* ordered Ta0.5Nb0.5C (space group #6): MACE-MPA-0 (machine-learned potential) bulk modulus K 271 GPa
* InGa2Al3As3P3 (space group #1): PET-OMAD-S (machine-learned potential) bulk modulus K 70 GPa
* RuNbO4 (space group #65): MACE-MPA-0 (machine-learned potential) bulk modulus K 203 GPa
* ordered Mg0.5Cd0.5Cl2 (space group #12): LDA bulk modulus K 28 GPa
* ordered GaAs0.25P0.75 (space group #215): LDA bulk modulus K 86 GPa
* InSc2GaO6 (space group R3): PBEsol bulk modulus K 186 GPa
* SnPbGe2Se4 (space group #123): optB88-vdW bulk modulus K 51 GPa
* SnPb5O8 (space group P42212): r2SCAN bulk modulus K 53 GPa